NbRh (P2/m), (001) surface, 11.3 Å film; r2SCAN; DOS within ~0.2 eV of EF 0.716 states/eV per atom
Ir8Rh2Co (C2/m), (001) surface, 11.6 Å film; r2SCAN; DOS within ~0.2 eV of EF 1.125 states/eV per atom; near-EF spin polarization -7.44 %; maximum spin magnetic moment on a single atom 2.055 Bohr magnetons
monoclinic YSc₂Te₄ (C2/m, no. 12), (001) surface plane, 12.8 Å slab; r2SCAN+SOC; DOS within ~0.2 eV of EF 0.537 states/eV per atom
monoclinic Nb₂WMo₈ (C2/m, no. 12), (001) surface plane, 6.8 Å slab; r2SCAN; DOS within ~0.2 eV of EF 1.031 states/eV per atom
orthorhombic TiNb₂Si₆ (C222, no. 21), (001) surface plane, 13.1 Å slab; r2SCAN+SOC; DOS within ~0.2 eV of EF 0.565 states/eV per atom
tetragonal ordered MoGe₀.₅Si₁.₅ (P4mm, no. 99); r2SCAN; DOS within ~0.2 eV of EF 0.075 states/eV per atom
tetragonal Ta₂Nb₂CrN₅ (I4mm, no. 107), (110) surface plane, 6.5 Å slab; r2SCAN (remark: not the ground state; doubtful); DOS within ~0.2 eV of EF 0.365 states/eV per atom
Mn3P (I-4), (110) surface, 12.4 Å film; PBEsol (remark: doubtful); DOS within ~0.2 eV of EF 1.020 states/eV per atom; near-EF spin polarization 2.99 %; maximum spin magnetic moment on a single atom 1.755 Bohr magnetons
cubic MnPtCuAl (F4̄3m, no. 216), (110) surface plane, 8.5 Å slab; r2SCAN; DOS within ~0.2 eV of EF 0.413 states/eV per atom; near-EF spin polarization -5.55 %; maximum spin magnetic moment on a single atom 4.304 Bohr magnetons
hexagonal SrZnGa (P6₃/mmc, no. 194), (112̄0) surface plane, 6.8 Å slab; r2SCAN (remark: doubtful); DOS within ~0.2 eV of EF 0.725 states/eV per atom
tetragonal Sc₂FePt (P4/mmm, no. 123), (110) surface plane, 9.0 Å slab; PBEsol; DOS within ~0.2 eV of EF 0.973 states/eV per atom; near-EF spin polarization -38.80 %; maximum spin magnetic moment on a single atom 2.036 Bohr magnetons
monoclinic Zr₃C₂O (C2/m, no. 12), (010) surface plane, 14.7 Å slab; r2SCAN; DOS within ~0.2 eV of EF 0.325 states/eV per atom